Computed values

Formula & Symmetry & System & Functional & Remark & Result \\
\hline
a free-standing (0001) film of 2 cation layers cut from wurtzite (P63mc) AlN & - & 2×2 cell, with 3 × (F⁻ added on the positive face and H⁺ added on the negative face) per 33 Å² cell & HSE06 on r2SCAN+rVV10 geometries & this method missed its lab check; sensitive to the arrangement of H; the k-mesh can miss a band edge & bulk-based ionization potential (IP) of the positive polar face 9.96 eV; depth of the bulk valence band maximum below the vacuum level of the negative polar face 5.39 eV \\
gas-phase dissociative ionization e⁻ + AlCl3(NMe3) → AlCl3 + NMe3⁺ + 2 e⁻ & - & - & PBE0-D3(BJ)//ωB97X-D3(BJ) & not checked against measurements & thermodynamic energy threshold E_thr at 0 K 9.43 eV \\
reactant complex of the gas-phase abstraction Pt(MeCp)(CH3)3 + NH2 → Pt(cyclo[C(CH2)CHCHCHCH])(CH3)3 + NH3 & - & doublet & ωB97X-D3(BJ) & - & ΔS(298 K, 1 bar) relative to separated reactants -124.5 J/(mol K); net charge of the first reactant fragment from Hirshfeld population analysis 0.00 e; excess of spin-up over spin-down electrons on the first reactant's atoms 0.02 \\
interstitially H-doped Σ5 (210)[001] symmetric tilt GB in CsCl-type NiAl & - & 1.36 solute atoms per nm² & RPBE & not checked against measurements & segregation energy relative to the equivalent site in bulk NiAl (negative if bound), most stable site -0.62 eV \\
RuH⁻ → H⁻ + Ru (gas phase) & - & - & ωB97M-V//ωB97X-D3(BJ) & not checked against measurements; spin-contaminated; an atom's spin-orbit lowering may be too small & dissociation energy D_0 2.64 eV \\
amorphous SiBCN with 8% H (modelled as Si28B24N54C8H10) & - & one N2 molecule, at one cell's lowest site, centred 3 Å from the nearest atom of the undisturbed glass, closest contact N to H 2.62 Å, at rest & r2SCAN+rVV10 & the glass is a bond-switching model; for the intact gas, which may also react with the glass & guest harm. vib. freq. (highest, glass fixed) 2500 cm⁻¹; 2nd highest harmonic frequency of the guest (host atoms fixed) 140 cm⁻¹; 3rd highest harmonic eigenfrequency of the guest with the glass immobilised 130 cm⁻¹; 4th highest harmonic frequency from the guest-only partial Hessian 110 cm⁻¹; 5th highest harmonic frequency from the guest-only partial Hessian 90 cm⁻¹; 6th highest harmonic frequency from the guest-only partial Hessian 60 cm⁻¹ \\
the gas-phase reaction AgI → Ag + I & - & - & PBE0-D3(BJ) & - & bond dissociation enthalpy at 298 K 230.3 kJ/mol; ΔS of reaction at T = 298 K and p = 1 bar 89 J/(mol K) \\
interstitial Cu impurity in hydrogenated silicon carbonitride dielectric (amorphous SiCN:H, [H] = 21 at.%) & - & charge +1, Fermi level at mid-gap, mean over cells' lowest sites & r²SCAN & not checked against measurements; the glass is a bond-switching model; the guest binds to a flaw of the glass in some cells; the glass settled further in some cells & solution energy referenced to bulk Cu 1.18 eV; E_sol vs. isolated Cu atom -2.72 eV \\
the gas-phase reaction MoOCl4 + cyclo[CH2SiH2CH2SiH2] → MoO(CH2SiH2CH2SiH2Cl)Cl3 & - & second reactant: a molecular model of a carbosilane ring of two Si; surface modeled: a low-k organosilicate & transition-state theory with Eckart tunneling on PW6B95-D3(BJ)//ωB97X-D3(BJ) (ωB97X-V for some structures) & not checked against measurements & log10 rate constant (cm3 molecule-1 s-1, 100 °C, high-P limit) -29.2; log10 rate constant (cm3 molecule-1 s-1, 200 °C, high-P limit) -26.2; log10 rate constant (cm3 molecule-1 s-1, 300 °C, high-P limit) -24.2; log10 rate constant (cm3 molecule-1 s-1, 400 °C, high-P limit) -22.8 \\
entrance-channel complex of the gas-phase CH3CH2OH + SiF(OSiH3)3 → HF + Si(OSiH3)3(OCH2CH3) reaction & - & singlet; second reactant: a molecular model of a fluoride; surface modeled: silica & ωB97X-D3(BJ) & - & ΔS(298 K, 1 bar) relative to separated reactants -169.8 J/(mol K); net charge of the first reactant fragment from Hirshfeld population analysis 0.13 e \\
clean C54-TiSi2(001) & - & (1,3-cyclohexadiene)(p-cymene)ruthenium adsorbed, 1.57 nm² cell, gas at 10 Pa & transition-state theory on r2SCAN+rVV10 & not checked against measurements; the adsorbed molecule has a nearly broken bond; the slab has a lower form & log10 of the equilibrium fractional coverage by the intact molecule at 250 °C, ignoring reactions 0.0 \\
Ir(111) with 8.8 O/nm² on the terrace & - & etch step *IrO + *O → IrO2(g) (the Ir is an adatom, and takes O from the terrace), 1.02 nm² cell & r2SCAN+rVV10 & the open-shell product is less sure & zero-point correction to the reaction energy to the separated products -0.06 eV \\
amorphous InGaZnO4 (cooled at 3 K/ps) & - & O atom (bonded to 2 In and 1 Zn at 1.99 to 2.05 Å), defect-free, quenched sample 2 & HSE06 on r2SCAN geometries & such values missed their lab check; a learned potential made the glass & nuclear quadrupole coupling constant C_Q of ¹⁷O 4.40 MHz \\
gas-phase abstraction Ta((CH3)3CN)(N(CH3)2)3 + H → Ta((CH3)3CN)(CH3NCH2)(N(CH3)2)2 + H2 & - & - & r2SCAN-D4//ωB97X-D3(BJ) & the same calculation in ωB97M-V missed its lab check on activation energies & doublet TS enthalpy relative to isolated reactants (T = 298 K) -17.5 kJ/mol \\
reaction 3 Rh(CH2CHCH2)(CO)2(g) + 4 SiH4(g) → Rh3Si4(s) + 3 CH3CHCH2(g) + 6 CO(g) + 13/2 H2(g) & - & - & optB88-vdW//rev-vdW-DF2 & this method missed its lab check, putting depositions too far uphill & ZPE-uncorrected reaction energy (electronic energies only) -3.16 eV; Gibbs reaction energy at 200 °C, all gases at 1 bar each -8.40 eV; Gibbs reaction energy at 300 °C, all gases at 1 bar each -9.43 eV; Gibbs reaction energy at 400 °C, all gases at 1 bar each -10.47 eV \\
reaction H2* → 2 H* on Al-terminated θ-CuAl2(001) precovered with 15.7 Al per nm² & - & 1.46 nm² cell & r2SCAN+rVV10//rev-vdW-DF2 & not checked against measurements; a stray imaginary mode, so a lower structure may lie near & reaction energy with each species adsorbed separately -0.22 eV \\
NH on Ru(0001) in the presence of 9.8 nm⁻² of preadsorbed NH & - & 1.02 nm² cell & rev-vdW-DF2 & - & net atoms-in-molecules (AIM) charge of the adsorbate -0.62 e; ΔWF on adsorption -0.23 eV; harmonic ν_max of the adsorbate 3303 cm⁻¹ \\
AlCl3 on rutile GeO2(110) with a fluorinated surface of 5.6 terminal and 5.6 bridging F per nm² & - & coverage 0.93 per nm², intact & r2SCAN+rVV10 & the gap nearly closes, so it's sensitive to the cell and method; at best metastable, as a reacted form is lower in r2SCAN+rVV10 & net QTAIM charge of the adsorbate 0.08 e; E_vac(after adsorption) − E_vac(before adsorption) 1.07 eV \\
H-covered, 2×2-reconstructed InP(001) surface & - & neutral Te atom on P's site, one H on each dimer, 1.39 nm² cell & HSE06-D3(BJ)//r2SCAN+rVV10 & r2SCAN+rVV10 missed its lab check; includes a rearrangement of the surface & segregation energy from the ninth atomic layer to the top atomic layer (a covered site) (negative if favourable) -0.20 eV \\
a rearranged form of bare β-Si3N4(0001), after replacing 2 N by 3 O at 2.0 places per nm² & - & 1.50 nm² cell & r2SCAN+rVV10 & a rebuilt layer, which a real surface needn't reach & ΔV_vac relative to the unmodified surface, referenced to the bulk-like potential in the slab interior 0.31 eV \\
single Mg_Si defect 5.1 Å beneath the Si-terminated PtSi(011) surface & - & axes b < a < c & rev-vdW-DF2 & - & Mg z-coordinate relative to the top atoms of the clean slab (positive towards vacuum) -5.12 Å; displacement Δr of Mg from its nominal lattice site 0.14 Å; shortest d(Mg–Pt) 2.55 Å; shortest d(Mg–Si) 2.88 Å; Bader charge on Mg 1.51 e; Δr_max (host atoms) 0.21 Å \\
amorphous InGaZnO_x (In/Ga/Zn molar ratio 4/2/3) & - & Ga atom (bonded to 5 O; to 4 O without the defect; 3.28 Å from the defect) at an O vacancy holding one H (charge -1; as H on metal; the missing O was bonded to 2 In and 1 Zn; nearest metals In at 1.7 Å, In at 2.1 Å, Zn at 2.1 Å, In at 3.4 Å and In at 3.5 Å) & HSE06 on r2SCAN geometries & such values missed their lab check; a learned potential made the glass; metals trap two of the electrons, and in HSE06 such forms are almost never as stable as charge +1; the sign means little, as η is near 1 & NQCC C_Q for Ga-71 -17.9 MHz \\
aqueous conversion of [Zn(C2H3O2)2(H2O)4] (octahedral, singlet, ligand bound by 2 carboxyl O) to [Zn(C2H3O2)2(H2O)2] (octahedral, singlet, ligand bound by 4 carboxyl O) & - & balanced by liquid water; ligand, in any protonation state: acetate & ωB97M-V/SMD//B3LYP-D4 with no outer waters & not checked against measurements & standard Gibbs energy change at 25 °C -11.4 kJ/mol \\
PdTeI & #131 & r2SCAN structure & r2SCAN + spin-orbit coupling + Boltzmann transport with a constant mean free path & not checked against measurements; without dispersion, so weakly bound layers or chains may lie too far apart & transverse orbital magnetoresistance Δρ/ρ at Bλ = 100 T nm (averaged over three axes) 0.71 %; transverse orbital magnetoresistance Δρ/ρ at Bλ = 1000 T nm (averaged over three axes) 36 %; orbital magnetoresistance with field parallel to current (average of three axes, B times mean free path = 100 T nm) 0.43 %; orbital magnetoresistance with field parallel to current (average of three axes, B times mean free path = 1000 T nm) 11 % \\
alpha-quartz SiO2 & P3221 & Ge on Si's site next to Sn on Si's site, charge 0, atom: Sn with 4 O at 1.91 to 1.92 Å, part of the defect & PBEsol ΔSCF on r2SCAN geometries & such values missed their lab check, which had only other elements & ΔE_B(Sn 3d) relative to Sn_Si (q = 0) -0.05 eV \\
tetragonal (P42/nmc) HfO2 with Al on 3.12% of the cation sites and F on 1.56% of the anion sites & - & stress-free, one quasi-random Hf31AlO63F cell & r2SCAN+rVV10 & the tetragonal cell is distorted, and is tetragonal only on average; the atoms moved further after the cell was relaxed, which leaves some stress & Al effective coordination number 4.7; average bond length of Al 1.831 Å; Hf effective coordination number 6.6; average bond length of Hf 2.126 Å; O effective coordination number 3.3; average bond length of O 2.115 Å \\
amorphous In-Ga-O with In:Ga = 3:1 & - & In atom (bonded to 5 O; 3.40 Å from the defect) at an O vacancy holding one H (charge +1; as H on metal; the missing O was bonded to 1 In and 2 Ga; nearest metals Ga at 1.8 Å, Ga at 2.2 Å, In at 2.3 Å, In at 3.2 Å and Ga at 3.2 Å) & r²SCAN & not checked against measurements; a learned potential made the glass; without the cell's charged background, about 0.2 eV higher per unit of positive charge; with the core hole its sign may differ & initial-state chemical shift of the In 1s binding energy from its mean in the defect-free film -0.34 eV; In 1s BE shift (initial state only, same atom, defective minus pristine) 0.02 eV \\
3C-SiC & - & native silicon interstitial, 3C polytype, charge +1, spin 1/2, about Cs symmetry, nucleus: C with 4 Si at 1.89 to 1.91 Å, 2.68 Å from the atom with the most spin, mean of 2 alike & r2SCAN on HSE06 geometries & this charge is never the stable one; the state is in doubt & local spin population from Voronoi analysis 0.042 electrons \\
transition state of the gas-phase reaction Al(CH3CH(CH3)O)(CH3)2 + Si(OH)3(Si(OH)3) → Al(Si(OH)3)(CH3)2 + Si(OH)3(OCH(CH3)2) & - & singlet path, step 2 of 2; second reactant: a molecular model of an oxygen vacancy, which is an Si-Si bond; surface modeled: silica & ωB97X-D3(BJ) & another of the model's groups binds in the highest saddle, which may lie too low & magnitude of the imaginary wavenumber 131 cm⁻¹; bond length d_Al–O of the additional bond between the two reacting species 2.00 Å; order of the additional aluminum-oxygen bond between the two reacting species from Mayer analysis 0.48; net charge of the first reactant fragment from Hirshfeld population analysis 0.00 e \\
Al in place of Hf paired with a vacancy of O at the 180° domain wall on (010) in polar orthorhombic (Pca21) HfO2 & - & with the tetragonal pattern reversed and the polar layers in register, which is locally Pbca, charge +1, defect at (0, 0, 0) and (0.25, -0.25, 0.25) of the non-polar parent's cell, 3-fold O site, one defect per 53 Å² of wall, wall moving with oxygen staying in its cation tetrahedron & LDA on r2SCAN+rVV10 geometries & not checked against measurements; the top may be too high, as the path runs back on itself; uncorrected for its images' field, which can attract the wall & barrier to the wall stepping through the defect in the more favorable direction 1.064 eV; activation energy of the single wall step that crosses the defect, taken in the harder direction 1.299 eV; maximum cumulative energy rise as the domain wall passes the defect, easier direction 1.975 eV; overall barrier to wall passage through the defect, higher-barrier direction 2.241 eV \\
one added water molecule (whole or as two hydroxyls) in amorphous In-Ga oxide (In:Ga = 1:2) & - & at a site beside a void where it rests at charge 0 as two hydroxyls, with O bonded to Ga at 1.84 Å, Ga at 1.94 Å, and O bonded to Ga at 1.93 Å, Ga at 2.01 Å, Fermi level at the conduction band minimum, against water vapour & HISS & a learned potential made the glass; not checked against measurements, and a related check on crystals missed; without dispersion; one site in one model & defect formation energy E^f[X^q] for q = 0 -1.12 eV \\
Ge & Fd-3m & interstitial F at the 30° Shockley partial, Burgers vector 1/6⟨112⟩, line along ⟨110⟩, glide plane (111), core structure: glide set, with its core atoms paired along the line, one defect per 16.1 Å of line & r²SCAN & this method missed its lab check in Si & segregation energy to the dislocation with E_F at VBM + 0.09 eV, sign chosen so that positive means attraction 0.76 eV; segregation energy to the dislocation with E_F at VBM + 0.23 eV, sign chosen so that positive means attraction 0.76 eV \\